Computed values

Within ωB97X-D3(BJ), gaseous Pt(CO)2(PMe3) (name: dicarbonyl(trimethylphosphine)platinum) is found to have a Hirshfeld charge q(Pt) of 0.00 e, a Hirshfeld fragment charge of each CO ligand of -0.10 e and a Hirshfeld charge on the PMe3 ligand of 0.20 e.
gaseous Pt(OH)(hfac)⁺ (doublet, cation of: (hexafluoroacetylacetonato)(hydroxo)platinum) was studied in ωB97X-D3(BJ), where its Hirshfeld charge q(Pt) equals 0.77 e, its total Hirshfeld charge on the hydroxido ligand equals 0.05 e, its Hirshfeld fragment charge of the 1,1,1,5,5,5-hexafluoropentane-2,4-dionato ligand equals 0.18 e, its net Hirshfeld spin population at the Pt site equals 0.49, its Hirshfeld spin population of the OH ligand equals 0.43 and its hfac Hirshfeld spin equals 0.08.